Computed values

Ge1 Mo2 Si7 W2 [P4mm]; GGA-PBEsol; single-crystal elastic constant C33 512.4 GPa; single-crystal elastic constant C44 201.3 GPa; Poisson's ratio (Hill) 0.170; longitudinal sound velocity v<sub>l</sub> (polycrystalline) 7.433 km s⁻¹; polycrystalline shear wave velocity 4.689 km s⁻¹; Debye characteristic temperature from elastic data 645.1 K
Mg1 N1 Y3 [Pm-3m], -1.5% biaxial strain in the (001) plane; optB86b-vdW (remark: doubtful: the average over energy may be far from the value at the Fermi level itself, and can even change the other way); D(E) averaged from about 0.2 eV below to about 0.2 eV above E<sub>F</sub> 1.008 states/eV per atom
Ca1 Ru1 Zn2 [P4/mmm]; SOGGA11 (remark: without LO-TO splitting); highest-frequency Γ mode without LO–TO splitting 238 cm-1
Ca1 P1 Zn1 [C2/m]; HSE; theoretical VBM–CBM gap 1.25 eV
Al1 Nb1 Ti1 [P6<sub>3</sub>/mmc]; MS2; formation enthalpy -0.34 eV atom⁻¹
Ag6 O6 Te1 [R-3]; r²SCAN; CBM effective mass 0.57 m0
TaW [Cmme]; r²SCAN; D(E) averaged from about 0.2 eV below to about 0.2 eV above E<sub>F</sub> 0.676 states/eV per atom; Fermi-surface average of v<sub>F</sub> 6.022 10⁵ m/s; Voigt–Reuss–Hill shear modulus 96.16 GPa; E<sub>Hill</sub> 256.1 GPa; Poisson's ratio (Hill) 0.332; longitudinal sound velocity v<sub>l</sub> (polycrystalline) 4.617 km s⁻¹
Ru3 Ta1 Ti1 W1 [P3m1]; SOGGA; theoretical VBM–CBM gap 0.00 eV
Li1 Si1 Sr1 [P6<sub>3</sub>/mmc]; HSE (remark: doubtful); D(E) averaged from about 0.2 eV below to about 0.2 eV above E<sub>F</sub> 0.505 states/eV per atom
Lu1 N2 O1 Ta1 [Ima2]; GGA-PBEsol; static relative permittivity 110.5
Al1 Au1 Ta2 [Cmm2]; GGA-PBEsol; incompressibility 182 GPa
As2 Pd2 Y1 [P-3m1]; HSE; incompressibility 107 GPa
H1 S1 Y1 [P-6m2]; r²SCAN; theoretical VBM–CBM gap 2.18 eV
NaRb2TeF [P4/mmm]; GGA-PBEsol; volume 29.3 Å3/atom
Al1 As3 Ga3 Sb1 [R3m]; r²SCAN; lowest optical phonon frequency at Γ (imaginary shown as negative) 45.02 cm-1
LiYSe2 [I41/amd]; mBEEF; volume 23.5 Å3/atom
Cu3SeF2 [Immm], on the lattice of Ag3SeF2; GGA-PBEsol; lowest optical phonon frequency at Γ (imaginary shown as negative) -54.29 cm-1
cubic diamond (C), +3.38% shear strain between [001] and [110]; HSE (remark: without LO-TO splitting); highest-frequency Γ mode without LO–TO splitting 1415 cm-1; vs experiment: unstrained C (diamond, Fd-3m): highest zone-centre phonon = 1332 cm⁻¹ (single crystal, T2g, Raman)
Pb3 S1 Te2 [I4/mmm]; GGA-PBEsol; volume 31.0 Å3/atom
C1 Hg1 N2 [I-42d]; PET-OMat-S (machine-learned potential) (remark: without LO-TO splitting); highest-frequency Γ mode without LO–TO splitting 2011 cm-1
CaCd2In [Fm-3m], on the lattice of CaAg2In; r²SCAN; D(E) averaged from about 0.2 eV below to about 0.2 eV above E<sub>F</sub> 0.296 states/eV per atom
Ga1 Nb1 Ru3 Ti1 [Amm2]; r²SCAN; density 9.764 g/cm3; mean NN distance 2.636 Å; a-axis length 3.118 Å; unit cell dimension b 4.313 Å; c 12.99 Å; ⟨d⟩ from the Ga site to its 14 NNs 2.834 Å
Ir5 Tl1 [Cmmm], on the lattice of Pt5Tl; r²SCAN (remark: without LO-TO splitting); highest-frequency Γ mode without LO–TO splitting 168 cm-1
Ca1 Co1 Cu1 La1 [C2]; HSE; theoretical VBM–CBM gap 0.00 eV
As1 F4 K1 [C2], -0.75% biaxial strain in the (001) plane; r²SCAN; static relative permittivity 6.2
Ga2Al5P4As3 [R3m]; PET-OMat-S (machine-learned potential); lowest optical phonon frequency at Γ (imaginary shown as negative) 42.28 cm-1; isotropic average of the lattice thermal conductivity tensor at 300 K 28.87 W/(m·K); basal-plane (⊥ c) lattice thermal conductivity at T = 300 K 34.59 W/(m·K); c-axis κ<sub>lat</sub> at 300 K 17.42 W/(m·K); direction-averaged lattice contribution to the thermal conductivity at 300 K with every element isotopically pure 29.16 W/(m·K)
Cs2 F6 Na1 Tl1 [Fm-3m]; evGW@r2SCAN; theoretical VBM–CBM gap 8.18 eV
C1 Si4 [Imma]; GFN1-xTB (tight binding); volume 17.6 Å3/atom
Rh1 Ru2 [R32]; optB88-vdW; theoretical VBM–CBM gap 0.00 eV
Rb2NaLiS2 [P-4m2]; GGA-PBEsol; CBM effective mass 0.29 m0
CaCdAsH [P63mc], on the lattice of CaCdPH; HSE; theoretical E<sub>g</sub>^dir 2.318 eV
Br4 Cd1 Na2 [Cmmm]; GGA-PBEsol (remark: doubtful); directionally averaged hole effective mass (harmonic mean) 1.864 m0